Simulation summary

At the r2SCANh level, TiTa2O4N2 in P-1 shows a formation energy from the elements of -2.6 eV per atom.
At the HSE06 hybrid DFT level, BeSe in P63mc, hexagonal shows a formation energy from the elements of -0.9 eV per atom.
At the r2SCAN+rVV10 level, BiIn2S4 in Imma, orthorhombic shows a formation energy from the elements of -0.5 eV per atom.
At the r2SCAN meta-GGA level, TiMo3N4 in Amm2, orthorhombic shows a formation energy from the elements of -0.8 eV per atom.
According to r2SCAN meta-GGA, Sr2CaTi3Pd6Sb6 in P-3m1 has a formation energy from the elements of -0.8 eV per atom.
According to r2SCAN+rVV10, Bi2O2(TeO3) in C2, monoclinic has a formation energy from the elements of -1.3 eV per atom.
At the r2SCAN meta-GGA level, BaSnO2 in Cc, monoclinic shows a formation energy from the elements of -2.2 eV per atom.
At the r2SCAN+rVV10 level, RbCdInSe3 in C2/c, monoclinic shows a formation energy from the elements of -1.0 eV per atom.
According to r2SCAN+rVV10, ordered Cs0.5Na0.5SnSb in Pm, monoclinic has a formation energy from the elements of -0.3 eV per atom.
According to r2SCAN+U, B-Ta2O5 (no spin) has a formation energy from the elements of -3.2 eV per atom. Experiment gives Ta2O5 (phase not stated) a formation enthalpy of -2100 kJ/mol (298 K).
At the r2SCAN meta-GGA level, FeAsSe in P21/c, monoclinic shows a formation energy from the elements of -0.2 eV per atom.
According to r2SCAN meta-GGA, tetragonal SiS2 in I-42d has a formation energy from the elements of -0.7 eV per atom. Experimentally, SiS2 (Ibam) has a formation enthalpy of -0.8658 eV/atom (298 K).
At the r2SCAN meta-GGA level, cubic Laves phase ZrV2 (no spin) shows a formation energy from the elements of 0.1 eV per atom.
At the r2SCAN+rVV10 level, ordered Zr0.5Ti0.5O2 in P2/c, monoclinic shows a formation energy from the elements of -3.6 eV per atom. Experimentally, ZrTiO4 (Pbcn) has a formation enthalpy of -2024.1 kJ/mol (298 K).
According to r2SCAN+rVV10, Li2GeAs2 in Fdd2, orthorhombic has a formation energy from the elements of -0.5 eV per atom.
At the r2SCAN meta-GGA level, HfP2O7 in P21/c, monoclinic shows a formation energy from the elements of -2.9 eV per atom.